Computed values

Compound  Symmetry  System  Functional  Remark  m_e* [mₑ]
Na3Ba3P2Bi  P-62m  at 3 GPa  vdW-DF3-opt2  -  0.24
C₅FeO₅  C2/c  at 1 gigapascals  r2SCAN+D3(BJ)  doubtful: two programs disagree under rVV10  3.62
BaPb₂Te₃  P-3m1  (0001) biaxial strain, ε = -0.5%  r²SCAN  -  0.21
LaGaWO₆  P312  -  GGA-PBEsol  -  0.82
HfZr3Se12  Cm  -3% uniaxial strain along [010]  r2SCAN+D3(BJ)  -  0.42
RbTaI6  R-3m  -  r²SCAN  doubtful: it relaxed to a cell whose proportions differ from the given one's by over 8%  1.17
Mg2Cd3ZnO6  P2/m  -  vdW-DF-cx  doubtful: the gap is so narrow that the bands may be inverted  0.18
C₄H₉PO₄S  Pc  +3% uniaxial deformation along [001], cell otherwise fixed  r2SCAN+rVV10  doubtful  3.29
aluminum nitride (AlN)  Fm-3m  +1.5% uniaxial deformation along [001], cell otherwise fixed  HSE  -  0.38
BaPdO₃  P6₃/mmc  -  N12  -  1.09
C4H8N2O2Se  P-1  at 4.5 GPa  LDA  -  3.08
RbZn2Br5  C2  -  r²SCAN  -  0.38